Calculated properties

With HSE06 on r²SCAN+rVV10 geometries, we obtain for wz-ZnO with a cation-site Mn concentration of 4.17% (zero external stress, single Zn₄₆Mn₂O₄₈ SQS cell, concerted ferroelectric switching via layered hexagonal geometry) (remark: a structure has almost no gap, so the k-mesh may be too coarse) a computed band-gap energy (at the transition state) of 1.53 eV.
Calculations on tetragonal (P42/nmc) ZrO2 with C on 3.12% of the anion sites and compensating vacancies on 3.12% of the O sites (stress-free, Zr32C2O60 cell) with HSE06 on r²SCAN+rVV10 geometries (remark: not checked against measurements) yield a computed band-gap energy (counting any defect levels) of 3.78 eV.
With HSE06 on r²SCAN+rVV10 geometries, we obtain for the P21/c monoclinic phase of HfO₂ with Eu dopants at 18.8% of cation sites and charge-neutralizing O vacancies at 4.69% of sites (fully relaxed, single Hf₂₆Eu₆O₆₁ SQS) (remark: not checked against measurements; 4f levels left out) a computed band-gap energy (counting any defect levels) of 5.43 eV.
With HSE06 on r²SCAN+rVV10 geometries, we obtain for cubic rocksalt (B1) Zn₀.₆₇Mg₀.₃₃O doped with hafnium on 4.17% of the cation sites, charge-balanced by vacancies on 4.17% of the cation sites (fully relaxed, single Zn₂₈Mg₁₆Hf₂O₄₈ SQS) (remark: this method missed its lab check) a computed band-gap energy (counting any defect levels) of 3.72 eV.